Simulation summary

HSE06-D3//r2SCAN+rVV10 gives CO on Si(100)(2×1) with a single NH₂ and a single H on each dimer, the NH₂ groups aligned on one side of the row (coverage 0.85 per nm², reacted: CH2NO (with NH2 from the surface, on Si)) (remark: not checked against measurements; other products may be lower) a ΔE_ads, reactive, from the gas phase (exothermic < 0) of -0.86 eV.